First-principles data

At the LDA level, CdMgAlGa3O8 [R3m] shows a mixing energy relative to CdMgGa4O8 and CdMgAl4O8 in the F-43m structure of 3.612 meV atom⁻¹.

According to PBEsol, Ga2Al2MgCdO8 [No. 44] has a mixing energy relative to CdMgGa4O8 and CdMgAl4O8 in the F-43m structure of 4.777 meV atom⁻¹.